DFT results

With PBEsol, we obtain for CaSeSrTe in R3m a static k value of 12.1.
With r2SCAN, we obtain for AsBaN4P in Cc a static k value of 10.8.